When sphalerite-type CdSe (+3% axial strain along [001] at fixed cross-section) is calculated with vdW-DF-C09, the E(ε) − E(0) is 5.004 meV per atom and the uniaxial stress (tension positive) is 1.839 GPa.
We ran GFN1-xTB (tight binding) on an ultrathin sheet of ordered Zr0.5Ti0.5SSe (uniaxial strain of +1% in the sheet plane, transverse to the shortest primitive vector) and found that its E(ε) − E(0) is 0.525 meV per atom and its uniaxial stress (tension positive) is 0.437 N/m.
When dolomite CaMgC2O6 (R-3) (-2.4% biaxial strain in the (0001) plane) is calculated with PBEsol, the E(ε) − E(0) is 8.577 meV per atom and the direction-averaged in-plane stress σ_ip (positive for tension) is -5.208 GPa.
When Sr2MgIrO6 (Fm-3m) (-3.6% biaxial strain in the (001) plane, other dimensions held) is calculated with PBE (remark: not the ground state; doubtful), the E(ε) − E(0) is 35.04 meV per atom.
We ran r2SCAN+D3(BJ) on Ga5As2Sb3 (R3m) (+3% uniaxial strain along [0001], other dimensions held) and found that its E(ε) − E(0) is 8.884 meV per atom and its uniaxial stress (tension positive) is 3.542 GPa.
We ran PET-OMat-S (machine-learned potential) on 21R-SiC (R3m) (+1.6% biaxial strain in the (0001) plane, other dimensions held) and found that its E(ε) − E(0) is 9.245 meV per atom and its direction-averaged in-plane stress σ_ip (positive for tension) is 8.517 GPa.
When Ga5As4Sb (R3m) (-1.2% uniaxial strain along [0001]) is calculated with PBEsol, the E(ε) − E(0) is 1.397 meV per atom and the uniaxial stress (tension positive) is -1.470 GPa.
We ran PBE on Cs2SnBr2I4 (Imm2) (-1.6% [001] uniaxial strain) and found that its E(ε) − E(0) is 0.406 meV per atom and its uniaxial stress (tension positive) is -0.173 GPa.
When ordered Ga0.5Al0.5As0.5Sb0.5 (Pmm2) ((001) biaxial strain, ε = -3%) is calculated with SevenNet-0+D3(BJ) (machine-learned potential), the E(ε) − E(0) is 9.904 meV per atom and the direction-averaged in-plane stress σ_ip (positive for tension) is -2.112 GPa.
When Ga8P3NAs4 (R3m) ((0001) biaxial strain, ε = +0.75%) is calculated with HSE06 (remark: doubtful: it includes the strain energy of another functional's geometry), the E(ε) − E(0) is -0.412 meV per atom.
We ran MEAM (force field) on FeCoNi intermetallic (Imm2) (+1% [100] uniaxial strain) and found that its E(ε) − E(0) is 0.658 meV per atom and its uniaxial stress (tension positive) is 1.814 GPa.
We ran PBE+D3(BJ) on HfPtSe4 (P2/m) (-1% biaxial strain in the (100) plane) and found that its E(ε) − E(0) is 1.655 meV per atom and its direction-averaged in-plane stress σ_ip (positive for tension) is -1.099 GPa.
When the titanium cobalt germanide Ti4Co7Ge6 (Im-3m) (+2% [111] uniaxial strain) is calculated with PET-MAD-S 1.6 (machine-learned potential), the E(ε) − E(0) is 4.215 meV per atom and the uniaxial stress (tension positive) is 5.160 GPa.
When the yttrium scandium nitride YSc4N5 (R-3m) (-1% [0001] uniaxial strain) is calculated with MACE-MPA-0+D3(BJ) (machine-learned potential), the E(ε) − E(0) is 1.469 meV per atom and the uniaxial stress (tension positive) is -3.970 GPa.
When orthorhombic RuB2 (-1.6% [100] uniaxial strain) is calculated with PET-MAD-S 1.6 (machine-learned potential), the E(ε) − E(0) is 2.900 meV per atom and the uniaxial stress (tension positive) is -6.651 GPa.
We ran SevenNet-l3i5 (machine-learned potential) on chalcopyrite AgInS2 (I-42d) (-2% biaxial strain in the (110) plane) and found that its E(ε) − E(0) is 5.071 meV per atom and its direction-averaged in-plane stress σ_ip (positive for tension) is -1.598 GPa.
When ordered In0.5Ga0.5P0.5As0.5 (R3m) (-0.75% [0001] uniaxial strain) is calculated with r2SCAN, the E(ε) − E(0) is 0.564 meV per atom and the uniaxial stress (tension positive) is -0.948 GPa.
We ran PET-MAD-S 1.6 (machine-learned potential) on LuH3O3 (P63) ((11-20) biaxial strain, ε = -3%) (remark: doubtful) and found that its E(ε) − E(0) is 6.994 meV per atom and its direction-averaged in-plane stress σ_ip (positive for tension) is -4.231 GPa.
When HfZr2TiO8 (Pm) (-0.5% biaxial strain in the (010) plane) is calculated with PBE, the E(ε) − E(0) is 0.686 meV per atom and the direction-averaged in-plane stress σ_ip (positive for tension) is -1.644 GPa.
We ran MACE-MPA-0 (machine-learned potential) on ordered Mg0.75Zn0.25O (Cmmm) ((001) in-plane biaxial strain of +2.4%, no out-of-plane cell relaxation) and found that its E(ε) − E(0) is 12.66 meV per atom and its direction-averaged in-plane stress σ_ip (positive for tension) is 8.214 GPa.
When the cadmium zinc telluride Cd2ZnTe3 (I-4m2) ((001) biaxial strain, ε = -1%) is calculated with Stillinger-Weber (force field), the E(ε) − E(0) is 1.409 meV per atom and the direction-averaged in-plane stress σ_ip (positive for tension) is -0.711 GPa.
We ran PBEsol on GeSi3O8 (C2) (-3% uniaxial strain along [001], other dimensions held) and found that its E(ε) − E(0) is 2.245 meV per atom and its uniaxial stress (tension positive) is -1.208 GPa.
When In5P3As2 (R3m) (-2.4% biaxial strain in the (0001) plane) is calculated with PBEsol, the E(ε) − E(0) is 12.83 meV per atom and the direction-averaged in-plane stress σ_ip (positive for tension) is -3.312 GPa.
When Li3N (P6/mmm) (+1% biaxial strain in the (0001) plane) is calculated with PBE, the E(ε) − E(0) is 1.017 meV per atom and the direction-averaged in-plane stress σ_ip (positive for tension) is 1.446 GPa.
When ordered Sn0.25Si0.25Ge0.5 (Fmm2) ((001) biaxial strain, ε = +3%) is calculated with GFN1-xTB (tight binding), the E(ε) − E(0) is 9.103 meV per atom and the direction-averaged in-plane stress σ_ip (positive for tension) is 1.510 GPa.
When Ge2SiC (P-4m2) (-1% biaxial strain in the (001) plane) is calculated with PET-MAD-S 1.6 (machine-learned potential), the E(ε) − E(0) is 1.788 meV per atom and the direction-averaged in-plane stress σ_ip (positive for tension) is -1.803 GPa.
We ran PBEsol on cubic perovskite CsCdF3 (Pm-3m) (+2% biaxial strain in the (001) plane) and found that its E(ε) − E(0) is 4.329 meV per atom and its direction-averaged in-plane stress σ_ip (positive for tension) is 2.210 GPa.
We ran PET-OMAD-S (machine-learned potential) on Hf3ZrMo8 (R3m) (+1.6% biaxial strain in the (0001) plane, other dimensions held) and found that its E(ε) − E(0) is 10.71 meV per atom and its direction-averaged in-plane stress σ_ip (positive for tension) is 5.935 GPa.
We ran GFN1-xTB (tight binding) on alpha-Ga2O3 ((0001) biaxial strain, ε = -0.5%) and found that its E(ε) − E(0) is 0.481 meV per atom and its direction-averaged in-plane stress σ_ip (positive for tension) is -1.500 GPa.
We ran PET-OMat-S (machine-learned potential) on Ga3Al3AsP5 (P1) (+1.5% shear strain between [100] and [001]) and found that its E(ε) − E(0) is 0.875 meV per atom and its shear stress is 0.878 GPa.
When Ni6AuHg intermetallic (P-6m2) ((11-20) in-plane biaxial strain of +2.25%, no out-of-plane cell relaxation) is calculated with PBEsol (remark: doubtful), the E(ε) − E(0) is 15.07 meV per atom.
We ran r2SCAN on Ti3V2N5 (R-3m) (+3% uniaxial strain along [0001]) (remark: doubtful) and found that its E(ε) − E(0) is 10.45 meV per atom.